Q: What does transition-state theory on optB88-vdW//r2SCAN+rVV10 give for the reaction OH* + aniline → NHPh* + H2O on alpha-cristobalite SiO₂(101) with 4.9 surface hydroxyls per nm² present as single silanols (1.63 nm² supercell, gas pressure 10 Pa) (remark: r2SCAN+rVV10 missed its lab check on sticking probabilities)?
A: The Arrhenius activation energy of the reaction from the adsorbed state (250 °C) is 1.61 eV, the log10 of the rate constant of the reaction from the adsorbed state in s⁻¹ (250 °C) is -3.8, the log10 of the reverse rate constant in s⁻¹ (250 °C) is 4.7 and the log10 of the reaction probability per collision (250 °C) is -13.2.